Simulation summary

Formula  Space group  System  Method  Remark  Result
tetragonal ordered BeTe0.6Se0.4  I-4m2, tetragonal  paired Be-on-Te and Te-on-Be antisites, charge: 0  r2SCAN  -  energy required to interchange two atoms on nearby lattice sites 9.66 eV
HfO2  Pca21  La on Hf's site next to La on Hf's site  r2SCAN  the host may rearrange around La_Hf–La_Hf(+2); the host may rearrange around La_Hf–La_Hf(+1)  (2+/+) charge transition level above the VBM -0.08 eV
B-type erbium oxyorthosilicate  -  (10-1) slab, top layer O, then O and Er  r2SCAN  -  outward displacement of the outermost O atoms relative to the slab centre -0.12 Å
Sc0.75Mo0.25N  Fm-3m  random alloy  r2SCAN  -  formation energy per atom -1.8 eV/atom
tetragonal Ga3CuAs2Se2  P-4m2, tetragonal  F_Se defect, Δμ at the growth limit of lowest defect ΔHf  r²SCAN with HSE06 band edges  -  E_form (EF at midgap) 1.70 eV
C6H4AgN5  P-1  (122) surface, ending in AgCN5H3 over C5H, from the bulk band edges  HSE06  -  electron affinity χ 2.6 eV
cubic gadolinium stannate  Fd-3m, cubic  paired Gd-on-Sn and Sn-on-Gd antisites, charge: 0  r2SCAN  -  energy required to interchange two atoms on nearby lattice sites 3.24 eV
triclinic BiTe2Br4  P-1, triclinic  (010) slab, top layer Te, then Br, from the bulk band edges  r²SCAN+rVV10  -  electron affinity χ 5.2 eV